First-principles data

## Mg<sub>2</sub>BiN (space group R-3m)
r²SCAN+rVV10 results
formation energy: -0.66 eV per atom

## CdSnSbAs (space group Cc), (010) surface plane
r²SCAN+rVV10 results
semi-local DFT electron affinity (EA): 4.72 eV
VBM depth below vacuum (semi-local functional): 4.79 eV

## Mg<sub>11</sub>Cd<sub>4</sub>SnTe<sub>16</sub> (space group I-42m)
HSEsol results
formation energy: -0.82 eV per atom

## Cs<sub>4</sub>RuO<sub>4</sub> (space group C2/m), (20-1) surface plane, slab: large
RPBE results
remark: relaxed again to a c axis 9% longer than its try's
energy of adsorption of OH (GGA-RPBE): -0.84 eV
energy of adsorption of OOH (GGA-RPBE): 2.00 eV
difference in adsorption energies ΔΔE_ads(OH − OOH) at the RPBE level: -2.846 eV